First-principles data

S3Se3Sn2Ti, nanosheet; MS2; hole effective mass (harmonic mean over directions): 0.240 m₀
vacancy-ordered double perovskite rubidium hexachlorotellurate, under biaxial strain of -1.2% in the (001) plane; GLLB-SC (remark: doubtful); hole effective mass (harmonic mean over directions): 2.342 m₀
Mg2SnGeO6 [R3]; DFT-PBE; hole effective mass (harmonic mean over directions): 1.931 m₀
lithium orthovanadate [No. 31]; DFT-PBEsol (remark: doubtful); hole effective mass (harmonic mean over directions): 2.848 m₀
SrMg2Sb2 [P-3m1]; DFT-PBEsol; hole effective mass (harmonic mean over directions): 0.218 m₀
ordered HfS1.75Se0.25 [No. 156], under biaxial strain of -0.75% in the (0001) plane; PBE+D3(BJ); hole effective mass (harmonic mean over directions): 0.627 m₀; strain energy Es: 1.277 meV atom⁻¹; direction-averaged in-plane stress σip (positive for tension): -1.254 GPa
ZrSi3O8 [P-4m2]; DFT (r2SCAN) (remark: doubtful); hole effective mass (harmonic mean over directions): 1.895 m₀
CHfO4 [No. 9]; DFT-PBE; hole effective mass (harmonic mean over directions): 4.195 m₀